Simulation summary

CaCo2Sn7 (I4/mmm) / HSE06 / calculated band gap: 0.00 eV
rock-salt TaC (Fm-3m), (111) in-plane biaxial strain of -1.2% / GW (G0W0 from PBEsol) / density of states within about 0.2 eV of the Fermi level: 0.288 states/eV per atom / mean Fermi velocity: 10.39 10⁵ m/s
ZrSn3Se6Te2 (P3m1) / r2SCAN+rVV10 / density of states within about 0.4 eV of the Fermi level: 0.192 states/eV per atom
CrTa4NbGe6 (P2/m) / PBEsol / net moment: 0.21 μB/atom
Ba3CaHf2S8 (P-3m1) / GW (G0W0 from HSE06) / calculated smallest direct gap: 3.999 eV
CCl3F (Pnma) / mBEEF (remark: doubtful: it includes the strain energy of another functional's geometry) / energy of formation: -0.73 eV/atom
Pb4Zr3O10 (I4/mmm) / PBEsol / volume: 14.7 Å³/atom
Ir2BC (P-6m2) / HSE06 (remark: doubtful: the average over energy may be far from the value at the Fermi level itself, and can even change the other way) / density of states within about 0.4 eV of the Fermi level: 0.303 states/eV per atom
Mg2HfAl (P4/mmm) / HSE06 (remark: without LO-TO splitting) / top optical phonon: 307 cm-1
Cr3Co (Cmcm) / PBEsol+DMFT / largest lasting moment of a d shell in the paramagnet: 0.853 μB / largest instantaneous moment of a d shell: 2.085 μB / mass enhancement of the quasiparticles: 2.145
Mo3IrPtAl3 (R3) / r2SCAN+rVV10 / volume: 14.9 Å³/atom
LaZr2Ru2 (I4/mmm) / PBEsol / volume: 21.9 Å³/atom